Compound & Space group & Case & Theory & Remark & E_form [eV atom⁻¹] \\
\hline
Pt3Cd & Pm-3m & - & DFT (r2SCAN) & - & -0.22 \\
Ga4Al2P3N3 & C222 & - & AM05 & - & -0.51 \\
Ga3Te2S & C2/m, No. 12 & - & PBE+D3(BJ) & - & -0.42 \\
BiSb3Se6 & Cm, No. 8 & nanosheet, number of layers: 1 & rev-vdW-DF2 & - & -0.24 \\
Li4AsP3Se8 & Cm, No. 8 & - & PET-OMat-S (machine-learned potential) & - & -0.51 \\
lithium tantalum niobium oxide Li2TaNbO6 & R-3, No. 148 & - & DFT (PBEsol) & - & -2.70 \\
In3Sb3SeTe5S3 & Cm, No. 8 & - & PBE+D3 & - & -0.34 \\
GeSb2STe3 & R3m, No. 160 & - & LAK & doubtful: it includes the strain energy of another functional's geometry & 0.00 \\